Simulation summary

When a surface Si atom (bonded to 3 N, and to C of the adsorbate; 0.2 Å below the adsorbate-free surface's top heavy atom) beside intact adsorbed InMe3 on adsorbate-free β-Si3N4(0001) (θ = 0.67 nm⁻²) is calculated with r²SCAN+rVV10 (remark: the surface is metastable, as it has a lower form; partly dissociated, with a bond stretched by over 18%; at best metastable, as a reacted form is lower), the d_min(Si–N) is 1.63 Å, the d_max(Si–N) is 1.84 Å and the surface–adsorbate Si–C bond length is 1.87 Å.